DFT results

Within DD-PBE0 on HSE06 geometries, substitutional Ag on the Hf site (Ag_Hf) in HfZrO4 (HZO) (space group Pc) (polar orthorhombic phase, Hf and Zr in alternate (001) planes, charge +1, spin 1, about C1 symmetry, nucleus: Zr with 7 O at 2.02 to 2.26 Å, 4.37 Å from the atom with the most spin) (remark: hardly checked against measurements for such a metal; a lower, rearranged state exists; the isotropic part is numerically unsure by about 3 MHz; the isotropic part lacks core polarization) is found to have an a_iso(⁹¹Zr) of 6.37 MHz.
The Ga-Al pair (Ga_Zr–Al_Zr) in baddeleyite (zirconium dioxide) (charge -1, spin 1/2, about C1 symmetry, nucleus: Zr with 7 O at 2.05 to 2.35 Å, 4.89 Å from the atom with the most spin) was studied in PBEsol on HSE06 geometries (remark: this charge is never the stable one; the isotropic part is numerically unsure by about 3 MHz; the isotropic part lacks core polarization), where its a_iso(⁹¹Zr) equals -2.77 MHz.
The H-F pair (H_i–F_O) in ZrSiO4 (zirconium orthosilicate) (space group I4_1/amd) (charge -1, spin 1/2, about C1 symmetry, nucleus: Zr with 7 O at 2.19 to 2.35 Å and 1 F at 2.30 Å, with the most spin) was studied in HSE06 (remark: hardly checked against measurements for such a metal; much of the isotropic part may be the PAW potential's error; the isotropic part is numerically unsure by about 3 MHz; the orbital term is left out, and may be large; the isotropic part lacks core polarization), where its a_iso(⁹¹Zr) equals 138 MHz.